First-principles data

V_N–2F complex near the Al2O3/Al0.25Ga0.75N(0001) interface, 1.5 Å into the Al0.25Ga0.75N from interface 1, the Ga face, (0001), of Al0.25Ga0.75N against Al2O3; r2SCAN (remark: one site in one model; includes a wider rearrangement of the stack; not checked against measurements); total detachment energy of 2 F to free atoms at unchanged charge state 0 9.61 eV
O vacancy with 2 added F atoms near the amorphous HfO2/amorphous SiO2 interface, 5.5 Å into the amorphous HfO2 from interface 1; HSE06 (remark: one site in one model; not checked against measurements); total detachment energy of 2 F to free atoms at unchanged charge state 0 12.13 eV; E_b relative to 2 free F atoms (positive if bound), E_F at the CBM of a-HfO2 12.13 eV